First-principles data

| Compound | Case | Functional | Remark | Result |
|---|---|---|---|---|
| a-Al₂O₃/a-InGaZnO₄ interface with a nearby oxygen vacancy | distance from interface 2 into the amorphous InGaZnO₄: 1.6 Å | r2SCAN meta-GGA | one site in one model; one charge is only metastable; the glass itself may hold the carrier; includes a wider rearrangement of the stack; a lower structure may be missing; the same calculation in HSE06 missed its lab check | Fermi level above the amorphous InGaZnO₄ VBM at which charge states +2 and +1 have equal formation energy 2.32 eV; Fermi level above the amorphous InGaZnO₄ VBM at which charge states +2 and 0 have equal formation energy 1.86 eV |
| interstitial H near the interface of amorphous SiO2 on amorphous InGaZnO4 | 1.9 Å into the amorphous InGaZnO4 from interface 2, bonded to 1 O at charge +1, bonded to 1 O at charge -1 | r2SCAN meta-GGA | one site in one model; a metastable level in HSE06; the glass itself may hold the carrier; the H stays a proton, with its electrons on the stack's own atoms; the same calculation in HSE06 missed its lab check | Fermi level above the amorphous InGaZnO₄ VBM at which charge states 0 and -1 have equal formation energy 1.38 eV |
| interstitial oxygen near the interface between amorphous HfO₂ and the underlying amorphous InGaZnO₄ | 1.8 Å into the amorphous HfO2 from interface 1, bonded to 3 Hf at charge +2, bonded to 1 Ga + 2 Hf + 1 In at charge -2 | HISS | one site in one model; the defect moves or rebonds away from this site; its depth differs with its charge; the same calculation in HSE06 missed its lab check | Fermi level above the amorphous InGaZnO₄ VBM at which charge states 0 and -2 have equal formation energy 2.56 eV |